DFT results

With dielectric-dependent range-separated hybrid r2SCAN, we obtain for Au adatom on a freestanding BiOCl monolayer (remark: a shallow level, mostly set by the cell's size; depends on the cell's size; the same atoms are lower as another defect; one charge is never the lowest in HSE06 (negative U); such values missed their lab check) a transition level above valence band (+1/0) of 4.33 eV, a transition level below conduction band (+1/0) of 0.60 eV and a transition level relative to the vacuum level (+1/0) of -4.48 eV.